Computed values

| formula | space group | system | theory | remark | relaxation volume ΔV<sub>rel</sub> of the 0 charge state [Å³] |
|---|---|---|---|---|---|
| ordered Hf<sub>0.5</sub>Zr<sub>0.5</sub>O<sub>2</sub> | No. 7 | N<sub>i</sub> center, ordered alloy, ground-state structure in each charge state | HSE06 | not checked against measurements | 7.5 |